| Formula | Symmetry | Method | Remark | Result |
|---|---|---|---|---|
| Pd₄Au₃Al | I4/mmm | r²SCAN | - | DOS(E_F) (with SOC) 0.19 per eV per atom |
| NiPt₂Cu | P4/mmm | r²SCAN | metallic, and in good metals electrons carry most of the heat | B/G 2.79; longitudinal speed of sound 4.54 km s⁻¹; sound velocity v_T (shear mode) 2.24 km s⁻¹; mean sound velocity v_m 2.51 km s⁻¹; Debye temperature T_D 315 K; amorphous limit of the lattice thermal conductivity 0.89 W/m·K |
| VGaAl | I4/mmm | r²SCAN | - | unscreened plasma energy of the conduction electrons 4.27 eV; minimum unscreened plasma energy over polarizations 2.06 eV; lowest-energy plasmon 17.35 eV; solar absorptivity of the opaque material 46 %; daylight transmittance of a 10 nm film 24 %; hyperbolic bandwidth 0.00 eV |
| Sr2ZnGa3Ge4 | P-4m2 | r²SCAN | - | volume-normalised absorption cross-section of a small spherical particle in water over 400–700 nm 11 μm²/μm³; volume-normalised absorption cross-section of a small spherical particle in water over 700–1350 nm 4.2 μm²/μm³ |